We ran DFT (r2SCAN) on InGa6N4Sb3 in Cm and found that its formation energy per atom is -0.05 eV atom⁻¹.

We ran DFT (PBEsol) on PbZrO3 in R-3c and found that its formation energy per atom is -2.54 eV atom⁻¹.

When Ta2Ru3Al in P4/mmm is calculated with hybrid DFT (HSE06) (remark: doubtful: it includes the strain energy of another functional's geometry), the formation energy per atom is -0.75 eV atom⁻¹.

When Sc6Ru5Ag in Immm is calculated with WC (remark: doubtful: it includes the strain energy of another functional's geometry), the formation energy per atom is -0.55 eV atom⁻¹.

We ran PET-MAD-S 1.6 (machine-learned potential) on La4AsTe3 in I4/mmm and found that its formation energy per atom is -1.86 eV atom⁻¹.

When LaRhPdGa2 in P4/nmm is calculated with PET-OMat-S (machine-learned potential), the formation energy per atom is -0.83 eV atom⁻¹.

When NbGe in P213 is calculated with PET-OMAD-S (machine-learned potential), the formation energy per atom is -0.48 eV atom⁻¹.

When HgZn2S3 in P3m1 is calculated with DFT (LDA), the formation energy per atom is -0.67 eV atom⁻¹.

When Hf3TiIr2Al16 in I4mm is calculated with DFT (r2SCAN), the formation energy per atom is -0.54 eV atom⁻¹.

We ran DFT (PBEsol) on Ag8Zn2Ga in C2/m and found that its formation energy per atom is -0.04 eV atom⁻¹.

When a sheet of ZrSnSe4 in Imm2 (1 layer) is calculated with r2SCAN+rVV10, the formation energy per atom is -0.89 eV atom⁻¹.

When OsTlO3 in R-3 is calculated with DFT (r2SCAN), the formation energy per atom is -0.98 eV atom⁻¹.

We ran SOGGA on KGeF3 in P2_1/m (remark: doubtful: it includes the strain energy of another functional's geometry) and found that its formation energy per atom is -2.43 eV atom⁻¹.

We ran r2SCAN+SOC on Sr3CaPt2Cu2Al8 in Cm (remark: doubtful: it includes the strain energy of another functional's geometry) and found that its formation energy per atom is -0.61 eV atom⁻¹.

We ran PET-OMat-S (machine-learned potential) on CoPdSi in P4/nmm and found that its formation energy per atom is -0.55 eV atom⁻¹.

We ran hybrid DFT (HSE06) on Sc6MgZnO2 in Fm-3m and found that its formation energy per atom is -1.35 eV atom⁻¹.

When MgHf2In3 in P4/mmm is calculated with DFT (PBEsol), the formation energy per atom is -0.17 eV atom⁻¹.

We ran hybrid DFT (HSE06) on MnAsSe4 in C2/m (remark: doubtful: it includes the strain energy of another functional's geometry) and found that its formation energy per atom is -0.21 eV atom⁻¹.

When MgYZn in P-62m is calculated with OFR2 (remark: doubtful: it includes the strain energy of another functional's geometry), the formation energy per atom is -0.31 eV atom⁻¹.

We ran r2SCAN+SOC on La3Al2Ga2 in Immm and found that its formation energy per atom is -0.60 eV atom⁻¹.

When Ir2RhCo3 in P3m1 is calculated with SOGGA (remark: doubtful: it includes the strain energy of another functional's geometry), the formation energy per atom is 0.09 eV atom⁻¹.

We ran hybrid DFT (HSE06) on Zr2Ni2GaSb in I-42d and found that its formation energy per atom is -0.85 eV atom⁻¹.

When K2MnI2Cl4 in I4/mmm is calculated with DFT (r2SCAN), the formation energy per atom is -1.51 eV atom⁻¹.

We ran DFT (LDA) on Hf6InGaN in F-43m and found that its formation energy per atom is -0.70 eV atom⁻¹.

We ran DFT (PBEsol) on NaHS in Pmc2_1 and found that its formation energy per atom is -0.70 eV atom⁻¹. In experiments on NaHS (R-3m), the formation enthalpy is -237.23 kJ/mol, or -0.81957 eV/atom (298 K).

We ran DFT (LDA) on Sr4Au4BiSb in P4/m and found that its formation energy per atom is -0.79 eV atom⁻¹.

When NbRh2Zn in I4/mmm is calculated with hybrid DFT (HSE06) (remark: doubtful: it includes the strain energy of another functional's geometry), the formation energy per atom is -0.72 eV atom⁻¹.

When MnFeCoNi in P3m1 is calculated with DFT (r2SCAN) (remark: doubtful), the formation energy per atom is 0.10 eV atom⁻¹.

When SnGeS2Se2 in P222 is calculated with r2SCAN+D3(BJ), the formation energy per atom is -0.36 eV atom⁻¹.

We ran SevenNet-l3i5 (machine-learned potential) on LaRhPF in P4/nmm and found that its formation energy per atom is -1.91 eV atom⁻¹.

When Hf4TiVN4 in Cm is calculated with DFT (LDA) (remark: doubtful: it includes the strain energy of another functional's geometry), the formation energy per atom is -1.76 eV atom⁻¹.

We ran hybrid DFT (HSE06) on In2SbTe in P4/mmm (remark: doubtful: it includes the strain energy of another functional's geometry) and found that its formation energy per atom is -0.21 eV atom⁻¹.